DFT results

| Crystal | Symmetry | System | Functional | Intraband plasma energy ħω_p [eV] |
|---|---|---|---|---|
| hexagonal Mn$_{3}$Ge | P6$_{3}$/mmc | - | r²SCAN, from the optical spectrum | 3.04 |
| Y$_{3}$IrGa$_{3}$ | C2/m | - | r²SCAN, from the optical spectrum | 2.34 |
| Nb$_{3}$Cr$_{3}$N | Fd$\bar{3}$m | wavelength: 633, thickness: 10 | PBEsol, from the optical spectrum | 1.74 |
| AlNb$_{3}$N$_{4}$ | Pm$\bar{3}$m | - | r²SCAN, from the optical spectrum | 8.26 |
| lacunar spinel GaTa$_{4}$Se$_{8}$ | - | - | r²SCAN, from the optical spectrum | 1.29 |
| Sb$_{4}$PTe$_{7}$ | P$\bar{3}$m1 | - | r²SCAN, from the optical spectrum | 2.34 |
| NbSiSb | P4/nmm | - | r²SCAN, from the optical spectrum | 2.39 |
| Hf$_{3}$AlC | Cmcm | - | r²SCAN, from the optical spectrum | 4.15 |